First-principles data

compound, space group, theory, remark, result
Sr3NiScO6, C2/c, r2SCAN+U, -, B/G ratio 1.87; vl 6.30 km/s; sound velocity vT (shear mode) 3.52 km/s; Debye sound velocity vD 3.92 km/s; θ_Debye 493 K; minimum lattice thermal conductivity κ_min 1.3 W/m·K
Ca2HgO6Os, R3, r²SCAN, -, computed smallest direct gap 0.35 eV; computed Eg^SOC 0.19 eV
BaCrS3, Cm, r²SCAN, -, "number of electrons in occupied 5p states per Ba atom 6.0; barium 5p band centre (filled states only, Fermi level at zero) -12.50 eV; number of electrons in occupied 3d states per Cr atom 4.8; chromium 3d band centre (filled states only, Fermi level at zero) -2.51 eV; number of electrons in occupied 3p states per S atom 4.8; sulfur 3p band centre (filled states only, Fermi level at zero) -2.46 eV"
CaCo3Fe5O24Sr7, Cm, r2SCAN+U, -, ΔEf -2.1 eV atom⁻¹
CrLi2Mn3O8, C2/m, r2SCAN+U, -, "number of electrons in occupied 3d states per Mn atom 4.8; manganese 3d band centre (filled states only, valence band top at zero) -4.84 eV; number of electrons in occupied 3d states per Cr atom 4.1; chromium 3d band centre (filled states only, valence band top at zero) -2.81 eV; number of electrons in occupied 2p states per O atom 5.0; oxygen 2p band centre (filled states only, valence band top at zero) -4.15 eV"
ThZn2, P6/mmm, r²SCAN, -, worst-axis resistivity scaling figure of merit ρ0 × λ 11.3 ×10⁻¹⁶ Ω m²
BaTe3V, Cmc21, r2SCAN+rVV10, -, "number of electrons in occupied 5p states per Te atom 4.7; tellurium 5p band centre (filled states only, Fermi level at zero) -2.60 eV"
NiSnTe, Pmn21, r²SCAN, -, N(EF) 0.37 per eV per atom
Pd9Pt2Zn, P4/mmm, r²SCAN, -, magnetic moment per atom 0.2 μ_B/atom
NiPdY2, Pmc21, r²SCAN, -, colour parameter L* 78; a* 0.00; yellowness (b*) 4; CIELAB chroma C* 4
Sr3Mn2NbO9, P-3m1, r2SCAN+U, -, energy above the hull (EAH) 0.0 meV/atom; density 5.64 g/cm^3
As2RhTi6, P-62m, r²SCAN, -, avg. Bader vol. (Ti) 12.0 Å³; avg. Bader vol. (Rh) 24.9 Å³; avg. Bader vol. (As) 23.7 Å³
Br10IrNd6, P-1, r2SCAN+rVV10, -, Ir site magnetic moment without 4f moments -0.04 μB
Ca5In2, R-3m, r²SCAN, -, In-site Vzz 0.27 ×10²¹ V/m²; asymmetry parameter of the electric field gradient at In 0.00; absolute value of eQV_zz/h at the indium nucleus 5.11 MHz; highest zero-field quadrupole resonance frequency of the In nuclei 0.852 MHz
CoHf2Ir, Fm-3m, r²SCAN, "metallic, and in good metals electrons carry most of the heat", B/G ratio 2.54; vl 4.33 km/s; sound velocity vT (shear mode) 2.20 km/s; Debye sound velocity vD 2.46 km/s; θ_Debye 286 K; minimum lattice thermal conductivity κ_min 0.74 W/m·K
FeLa2Sn2, C2/m, r²SCAN, -, mean atomic volume 28 Å^3/atom
Nb6RhV, I4/mmm, r²SCAN, -, avg. Bader vol. (Nb) 16.8 Å³; avg. Bader vol. (V) 13.2 Å³; avg. Bader vol. (Rh) 20.9 Å³
S4Se2TaW2, P3m1, r2SCAN+rVV10, -, absolute value of the spin moment μS at the Ta site (SOC included) 0.34 μB; net μ_spin (SOC) 0.76 μB per formula unit
Rh4RuV4, I4/mmm, r²SCAN, -, modulus of rigidity (G) 57.0 GPa; tensile modulus 158 GPa; negative ratio of transverse to axial strain 0.39; density 9.71 g/cm^3; bulk modulus (K) 230 GPa; universal anisotropy index A^U 11
Bi2Ca2O7, Imma, r²SCAN, -, CBM effective mass 0.31 m_0
PbPaWO6, P-31c, r²SCAN, -, depth of the other spin channel's band edge below the valence band maximum 2.42 eV; fully spin-polarised energy range at the bottom of the conduction band 0.25 eV
Mg5PtRh2, Pbam, r²SCAN, -, intraband plasma frequency 3.68 eV; rms band velocity at the Fermi level 4.35 ×10⁵ m/s; resistivity–mean free path product (ρλ) 18.3 ×10⁻¹⁶ Ω m²; lowest plasma frequency ωp 3.34 eV; largest intraband plasma frequency 3.91 eV; ρ0λ along the best axis 16.5 ×10⁻¹⁶ Ω m²
wadsleyite (Mg2O4Si), Imma, r²SCAN, -, avg. Bader vol. (Mg) 4.5 Å³; avg. Bader vol. (Si) 2.9 Å³; avg. Bader vol. (O) 13.9 Å³
Ca2Pt2Zn3, C2/m, r²SCAN, -, ΔEf -0.7 eV atom⁻¹